Simulation summary

the MnBi(10-10)/LaP(100) interface was studied in r2SCAN+rVV10, where its shortest interfacial contact distance equals 2.70 angstrom and its interface dipole equals 0.92 eV.

Fm-3m VN(100) on F-43m CuBr(100) was studied in r2SCAN+rVV10, where its shortest interfacial contact distance equals 1.91 angstrom and its interface dipole equals -0.82 eV.

P63/mmc C(0001) on F-43m SiGe(110) was studied in r2SCAN+rVV10, where its shortest interfacial contact distance equals 3.43 angstrom and its interface dipole equals -0.73 eV.

Within r2SCAN+rVV10, Pnma TiSi(110) on Pm-3m BaSnO3(110) is found to have a shortest interfacial contact distance of 1.75 angstrom and an interface dipole of -0.21 eV.